Calculated properties

Calculations on orthorhombic TaFePb2O6 (space group Pmm2, orthorhombic) (-2% biaxial strain in the (010) plane) with PBEsol (remark: not the ground state) yield a net spin moment of 0.40 μB per atom.
With PBEsol, we obtain for an ultrathin sheet of InSbSe2Te (remark: doubtful) an ionisation energy of 5.34 eV.
Calculations on tetragonal Zr2SrBaO6 (space group P4/mmm, tetragonal) (+3.6% shear strain between [100] and [001]) with optB88-vdW yield a harmonic mean of the directional hole effective masses of 1.243 mₑ.
With WC, we obtain for CoPt (space group R-3m) (at 4 GPa) (remark: doubtful: it includes the strain energy of another functional's geometry) an enthalpy relative to the P-6m2 phase of -3.04 meV per atom.
In experiments on NaS2 (I-42d), the density is 2.08 g/cm³. With PBE+D3(BJ), we obtain for NaS2 (space group P63/mmc) a theoretical density of 2.589 g/cm3, an average nearest-neighbor distance of 2.639 Å, an a of 3.362 Å, a lattice parameter c of 11.41 Å and a shortest Na nearest-neighbor distance of 2.802 Å.
With PBE, we obtain for a sheet of WMoSe4 an E_vac − E_CBM of 3.79 eV.
With PBEsol, we obtain for α-Al3Y (-3.6% biaxial strain in the (0001) plane, other dimensions held) (remark: without LO-TO splitting) a highest phonon wavenumber at q = 0 (without LO–TO splitting) of 342 cm^-1.
Calculations on MgCd2ZnSe4 (space group Amm2) with PBEsol yield a wavenumber of the lowest-lying optical phonon at the Brillouin zone centre (negative if imaginary) of 36.91 cm^-1.
Calculations on rhombohedral ordered Sc0.5In0.5N (space group R-3m, rhombohedral) (-1.6% biaxial strain in the (0001) plane) with PBE yield a calculated band gap of 1.76 eV.
With revPBE, we obtain for rhombohedral GaScO3 (space group R3c, rhombohedral) a calculated band gap of 3.61 eV.
When ZrCl4 (P2/c) is measured, the formation enthalpy is -980.52 kJ/mol (polycrystal, 298.15 K, chlorination calorimetry). Calculations on monoclinic ZrCl4 (space group P2/c, monoclinic) with r²SCAN+D3(BJ) yield an E_form of -2.14 eV atom⁻¹.
Calculations on orthorhombic Na2SiO3 (space group Cmc21, orthorhombic) (+2% biaxial strain in the (010) plane) with HSE06@PBE yield a calculated band gap of 5.55 eV.